Simulation summary

Ag2LiNa2F5 [Imm2]
functional: DFT (PBE)
remark: doubtful
hole conductivity effective mass (directional harmonic mean): 2.041 m_0

2H-GaS, two-dimensional (2D) nanosheet, 1 layer
functional: r²SCAN+D3(BJ)-ATM
remark: doubtful
hole conductivity effective mass (directional harmonic mean): 3.049 m_0

TiHfPbSrO6 [Pmmm]
functional: WC
hole conductivity effective mass (directional harmonic mean): 0.489 m_0

Mg3SbAs [C2/m]
functional: DFT (PBE)
hole conductivity effective mass (directional harmonic mean): 0.154 m_0
G_Hill: 18.71 GPa
modulus of elasticity (Hill average): 49.39 GPa
max. Γ phonon freq. (computed cell): 305.5 cm-1
polycrystalline Poisson's ratio ν (Hill average): 0.320
polycrystalline longitudinal sound velocity: 4.373 km s⁻¹

Pb2SeSO6, two-dimensional (2D) nanosheet
functional: DFT (PBEsol)
hole conductivity effective mass (directional harmonic mean): 6.329 m_0

GaAl5P3As3 [P31m]
functional: DFT-LDA
hole conductivity effective mass (directional harmonic mean): 0.296 m_0

Ga2SeS [R3m], two-dimensional (2D) nanosheet, 2 layers
functional: DFT (PBE)
hole conductivity effective mass (directional harmonic mean): 3.366 m_0

PbHfZr2Si2O12 [C2]
functional: DFT (PBE)
remark: doubtful
hole conductivity effective mass (directional harmonic mean): 3.755 m_0